Calculated properties

r2SCAN with a full core hole predicts that an O atom (of a hydroxyl; neighbours Zn at 1.94 Å (which has 4 O), In at 2.11 Å (5 O); H at 0.990 Å; 0.99 Å from the defect) at interstitial H (charge +1; as a hydroxyl; nearest metals Zn at 2.5 Å, In at 2.6 Å, Ga at 2.9 Å, Zn at 2.9 Å and Zn at 3.1 Å) in amorphous phase of InGaZnO4 (3 K/ps quench) (remark: such values missed their lab check; a learned potential made the glass; includes a lasting rearrangement of the glass) has a shift of the onset of the O K-edge absorption (relative to the same atom without the defect) of 1.49 eV and a shift of the centroid of the O K-edge absorption (relative to the same atom without the defect) of 0.92 eV.